Simulation summary

Q: What does r²SCAN give for Fe6CoNi (P4/mmm)?
A: The total magnetic moment per atom is 2.38 Bohr magnetons per atom.

Q: What does r2SCAN+rVV10 give for a 2D form of Li2OsCl6 (R-3) (layer count 1)?
A: The total magnetic moment per atom is 0.22 Bohr magnetons per atom.

Q: What does GGA-PBEsol give for the (110) face of Co2Ni (I4/mmm) (slab thickness = 6.9 Å)?
A: The total magnetic moment per atom is 1.39 Bohr magnetons per atom.

Q: What does r²SCAN give for the (110) face of CoPt4Ni (P4/mmm) (slab thickness = 5.7 Å)?
A: The total magnetic moment per atom is 0.81 Bohr magnetons per atom.